First-principles data

Pt₂PdIn (space group P4/mmm) by PBEsol with spin–orbit coupling → ω_p 4.0 eV, root-mean-square Fermi velocity 0.36 ×10⁶ m/s, logarithmic average phonon frequency ω_log 11 meV, α²F(ω)/ω-weighted RMS phonon energy 13 meV, λ⟨(ħω)²⟩ 52 meV², phonon energy at which the cumulative electron-phonon coupling λ(ω) reaches half its total 11 meV
Ba₂ScAlSe₅ (space group Cmc2₁), calculated at 300 K by r²SCAN+rVV10 → phononic part of the thermal conductivity for heat flow along the crystallographic a axis 3.5 W/m-K, lattice thermal conductivity along the b axis 1.0 W/m-K, lattice thermal conductivity along the c axis 1.4 W/m-K
Al₄GeO₈ (space group C2/m) by DFT-r2SCAN → electronic contribution to the dielectric constant 3.03, ε_0 − ε_∞ 5.24, index of refraction 1.74, birefringence magnitude 0.060, sub-bandgap reflectance 0.073, electronic polarisability 12.4 Å³ per formula unit
2H-AgNiO₂ (space group P6₃/mmc) by DFT-PBEsol → resistivity ρ at 300 K 150.0 micro-ohm cm
BaSiTe₃ (space group P1̄), hole-type charge carriers by HSE06 with spin–orbit coupling → thermoelectric power at 900 K and a carrier density of 1e+18 cm⁻³ 666 μV K⁻¹, thermoelectric power at 900 K and a carrier density of 1e+19 cm⁻³ 470 μV K⁻¹, thermoelectric power at 900 K and a carrier density of 1e+20 cm⁻³ 277 μV K⁻¹, thermoelectric power at 900 K and a carrier density of 1e+21 cm⁻³ 102 μV K⁻¹
Er₂SiO₄S (space group Cmce) by DFT-r2SCAN → square root of the a-axis mean-square displacement of O at 298 K 0.083 Å, r.m.s. amplitude of vibration of oxygen parallel to the b axis at 298 K 0.079 Å, u_rms of O along c at 298 K 0.078 Å, square root of the a-axis mean-square displacement of S at 298 K 0.072 Å, r.m.s. amplitude of vibration of sulfur parallel to the b axis at 298 K 0.078 Å, u_rms of S along c at 298 K 0.081 Å
Bi2Ge2Te5 (space group R3m), electrons by r²SCAN with spin–orbit coupling (remark: The undoped crystal's own electrons and holes change the coefficient by 10 μV/K or more up to 10²⁰ per cm³ at 300 K, up to 10²⁰ at 600 K and up to 10²¹ at 900 K, and the second set's often at heavier doping and lower temperature too. Those values, of which some even have their sign reversed, hang on the overlap, and on giving electrons and holes the same relaxation time. r2SCAN can close a real gap. HSE06 gives these bands no gap) → thermoelectric power at 600 K and a carrier density of 1e+18 cm⁻³ -5 μV K⁻¹, thermoelectric power at 600 K and a carrier density of 1e+19 cm⁻³ -10 μV K⁻¹, thermoelectric power at 600 K and a carrier density of 1e+20 cm⁻³ -68 μV K⁻¹, thermoelectric power at 600 K and a carrier density of 1e+21 cm⁻³ -86 μV K⁻¹
BaSi₇N₁₀ (space group Pc) by DFT-r2SCAN → maximum polar-mode LO frequency ω_LO 1227 cm-1